First-principles data

| Compound | Space group | Functional | Remark | Hydrogen adsorption energy minus sulfur adsorption energy with the r2SCAN meta-GGA functional [eV] |
|---|---|---|---|---|
| BaPd3Au2 | P6/mmm, hexagonal | r²SCAN | +1.26 eV and +0.90 eV on other faces | 0.90 |
| Li9Ag4 | Fmm2, orthorhombic | r²SCAN | +2.37 eV on another face | 2.13 |
| ZrPd5Si | P4/mmm, tetragonal | r²SCAN | +1.42 eV on another face | 0.92 |
| Rh18Zn11B8 | P4/mbm, tetragonal | r²SCAN | +2.08 eV on another face | 1.23 |